Computed values

Calculations on interstitial O at the asymmetric 61.9° grain boundary (1 -5 5)/(-7 -1 1) (Σ17) in bcc Mo (site ranked 13 of 60 from the most stable by a learned potential, 0.71 solute atoms per nm²) with LAK + Landauer transport (remark: the same calculation in r2SCAN missed its lab check on pure metals' clean boundaries) yield an increase in resistance-area product over the clean boundary of 0.045 fΩ m², a RA of 1.07 fΩ m², a mean electron reflection probability for incidence from the (1 5̄ 5) grain of 54.1 %, a mean electron reflection probability for incidence from the (7̄ 1̄ 1) grain of 56.8 % and a Landauer–Büttiker conductance per unit area of 0.5185 ×10¹⁵ S/m². With LAK + Landauer transport, we obtain for C at the Σ11 (113)[1-10] symmetric tilt grain boundary in fcc Cu (interstitial, 4.72 solute atoms per nm²) (remark: the same calculation in r2SCAN missed its lab check on pure metals' clean boundaries) an increase in resistance-area product over the clean boundary of 0.485 fΩ m², a RA of 0.552 fΩ m², a mean probability of electron backscattering at the interface of 38.4 % and a Landauer–Büttiker conductance per unit area of 0.6962 ×10¹⁵ S/m². Calculations on N at the (112̄1)[11̄00] symmetric tilt grain boundary in hcp Ru (interstitial segregant, 1.19 atoms/nm² of boundary) with LAK + Landauer transport (remark: the same calculation in r2SCAN missed its lab check on pure metals' clean boundaries; may not be converged) yield an increase in resistance-area product over the clean boundary of 0.071 fΩ m², a RA of 0.468 fΩ m², a mean probability of electron backscattering at the interface of 42.3 % and a Landauer–Büttiker conductance per unit area of 0.9039 ×10¹⁵ S/m².